DFT results

| Compound | Case | Theory | Remark | Result |
|---|---|---|---|---|
| aqueous cleavage of the In-O bond of [In(OH)3-OSi(OH)3]⁻ (a cluster model of a silicate of In) by water | extra explicit H2O: 3, medium: pure water, reaction: hydrolysis | ωB97M-V/SMD//B3LYP-D4 | this method missed its lab check; the metal has fewer neighbors than in many solids, so may react far more easily than its film; the metal may hold too few waters; ωB97M-V's barriers on metals are below measured ones; forms with a further bridge, which can be much lower, were left out | gas-phase electronic term ΔE‡_gas of the Gibbs energy of activation at 25 °C 34.8 kJ mol⁻¹; implicit-solvent correction to the activation free energy at 25 °C -4.7 kJ mol⁻¹; zero-point vibrational energy (ZPVE) contribution to the Gibbs energy of activation at 25 °C -5.8 kJ mol⁻¹; thermal enthalpy component of the free energy barrier at 25 °C -0.2 kJ mol⁻¹; entropic contribution (−TΔS‡) to the Gibbs free energy of activation at 25 °C -0.8 kJ mol⁻¹ |
| amorphous 3:1:2 indium-gallium-zinc oxide | In atom (bonded to 6 O; to 5 O without the defect; 2.68 Å from the defect) at interstitial H (charge -1; as a hydroxyl; nearest metals Zn at 2.4 Å, Zn at 2.4 Å, In at 2.6 Å, In at 2.7 Å and In at 2.9 Å) | r2SCAN meta-GGA | not checked against measurements; a learned potential made the glass; the structure isn't a minimum in HSE06; it may ionize in a larger cell; metals trap two of the electrons, and in HSE06 such forms are almost never as stable as charge +1; includes a lasting rearrangement of the glass; without the cell's charged background, about 0.2 eV higher per unit of positive charge; with the core hole its sign may differ | initial-state In 1s core-level shift (CLS) from the mean In binding energy in the defect-free film -0.05 eV; initial-state contribution to the In 1s binding energy shift, referenced to the same atom with no defect present -0.34 eV |
| zinc(II) oxide (ZnO) | zinc vacancy adjacent to nitrogen substituting for oxygen, charge 0, spin 1/2, about C1 symmetry, nucleus: O with 4 Zn at 1.92 to 1.99 Å, 2.79 Å from the atom with the most spin | HSE06 hybrid DFT | this charge is never the stable one | isotropic ¹⁷O hyperfine constant A_iso -0.07 MHz; ¹⁷O axial hyperfine parameter b with A∥ = a + 2b -2.66 MHz; e²qQ/h for ¹⁷O -0.97 MHz; EFG asymmetry parameter η 0.46; ∫(ρ↑ − ρ↓) dV over the atom's Voronoi cell 0.012 electrons; PAW-sphere p spin population of the atom 0.011 electrons |
| Cl substituting for Cu at the (101)[010] symmetric tilt grain boundary in θ-CuAl2 | one solute atom per 0.92 nm² | DFT (PBEsol) | not checked against measurements; a lower structure of the clean boundary exists | change in Griffith work of interfacial separation per solute atom (Rice-Wang, negative if embrittling), solute at the energetically preferred site on either fracture surface -2.81 eV |
| gas-phase reaction B(NMe2)2(OiPr) → B(NMe2)(OiPr) + NMe2 | - | ωB97M-V//PBE0-D3(BJ) | not checked against measurements | bond dissociation enthalpy (BDE) at 298 K 460.2 kJ mol⁻¹; reaction Gibbs free energy at 298 K and 1 bar 396 kJ mol⁻¹; reaction Gibbs free energy at 500 K and 1 bar 353 kJ mol⁻¹; reaction Gibbs free energy at 700 K and 1 bar 310 kJ mol⁻¹ |
| Si3N4(0001) (β phase, NH2: 6.0 nm⁻², NH: 6.0 nm⁻²) | Mg atom (in C5H5Mg; bonded to 2 C, and to 3 N of the surface) of the adsorbed product of the step N-H* + MgCp2 → N-Mg(C5H5)* + CpH, adsorbed at an areal density of 0.67/nm² | r²SCAN on r²SCAN+rVV10 geometries | the product may have lower forms | Q_Bader of Mg (ground state) 1.65 e; q_Bader(Mg) with the core hole (hole charge included) 2.05 e; core-hole-induced increase in the adsorbate's Bader electron count (overestimates CT) 0.32 |
| amorphous gallium zinc oxide with an atomic Ga:Zn ratio of 1:2 | Ga atom (bonded to 4 O; 3.12 Å from the defect) at interstitial H (charge +1; as a hydroxyl; nearest metals Ga at 2.4 Å, Zn at 2.5 Å, Zn at 2.5 Å, Zn at 2.6 Å and Zn at 2.8 Å) | r2SCAN meta-GGA | not checked against measurements; a learned potential made the glass; includes a lasting rearrangement of the glass; without the cell's charged background, about 0.2 eV higher per unit of positive charge; with the core hole its sign may differ | initial-state Ga 1s core-level shift (CLS) from the mean Ga binding energy in the defect-free film -0.24 eV; initial-state contribution to the Ga 1s binding energy shift, referenced to the same atom with no defect present 0.23 eV |
| ligand exchange [Sn(OH)4(H2O)2] + C2H2O4 → [Sn(C2O4)(OH)2(H2O)2] + 2 H2O in water | ligand, in any protonation state: oxalate | ωB97M-V/C-PCM//B3LYP-D4 with no outer waters | not checked against measurements, and ωB97M-V/SMD's mean absolute error on binding constants is 8.1 log units | log10 equilibrium constant (25 °C) 9.0 |
| low-density a-InGaZnO4 (ρ = 5.24 g/cm³) | O atom (bonded to 1 In, 1 Ga and 1 Zn; 2.54 Å from the defect) at interstitial H (charge -1; as a hydroxyl; nearest metals Ga at 2.5 Å, In at 2.6 Å, In at 2.8 Å, In at 2.8 Å and In at 3.1 Å) | r2SCAN meta-GGA | not checked against measurements; a learned potential made the glass; metals trap two of the electrons, and in HSE06 such forms are almost never as stable as charge +1; without the cell's charged background, about 0.2 eV higher per unit of positive charge; with the core hole its sign may differ | initial-state O 1s core-level shift (CLS) from the mean O binding energy in the defect-free film -0.28 eV; initial-state contribution to the O 1s binding energy shift, referenced to the same atom with no defect present -0.14 eV |
| Mg and Zr co-doped wurtzite AlN (4.17% and 4.17% of cation sites, respectively) | σ = 0, Al44Mg2Zr2N48 SQS (one configuration), lowest path found for P reversal of 48 f.u., no constraint on the path | r2SCAN meta-GGA | not checked against measurements | polarization switching barrier 82.2 meV per formula unit |
| gas-phase ion-pair formation e⁻ + CHF2CF2CH2F → CH2FCF2⁻ (as loosely held pieces) + CHF2⁺ + e⁻ | parent molecule: 1,1,2,2,3-pentafluoropropane | PBE0-D3(BJ)//ωB97X-D3(BJ) | not checked against measurements | E_th (thermochemical, 0 K) 10.47 eV |
| nonpolar orthorhombic Pbcn polymorph of HfO2 at cation fractions of 3.12% In and 3.12% Ta | zero external stress, random alloy modelled by one Hf30InTaO64 SQS | HSE06 on r²SCAN+rVV10 geometries | not checked against measurements | relative energy (polar Pca2_1 phase = 0) -15.0 meV per formula unit |